Computed values

Calculations on LaNi₂B₂C (#139) with r²SCAN yield a states at the Fermi level per eV per atom of its element (La 5d) of 0.39, a states at the Fermi level per eV per atom of its element (La 4f) of 0.060, a states at the Fermi level per eV per atom of its element (Ni 3d) of 0.55, a states at the Fermi level per eV per atom of its element (B 2p) of 0.18 and a states at the Fermi level per eV per atom of its element (C 2p) of 0.056.
With r²SCAN+rVV10, we obtain for K₂PuSnTe₄ (#10) a states at the Fermi level per eV per atom of its element (Pu 6d) of 0.36, a states at the Fermi level per eV per atom of its element (Pu 5f) of 0.72, a states at the Fermi level per eV per atom of its element (Sn 5s) of 0.87, a states at the Fermi level per eV per atom of its element (Sn 5p) of 0.046, a states at the Fermi level per eV per atom of its element (Te 5s) of 0.005 and a states at the Fermi level per eV per atom of its element (Te 5p) of 0.67.
With r²SCAN, we obtain for Ni4TiS4 (I-42m) a states at the Fermi level per eV per atom of its element (Ni 3d) of 0.99, a states at the Fermi level per eV per atom of its element (Ti 3d) of 0.41 and a states at the Fermi level per eV per atom of its element (S 3p) of 0.38.
With r²SCAN, we obtain for Na₃N (#62) a states at the Fermi level per eV per atom of its element (N 2p) of 0.13.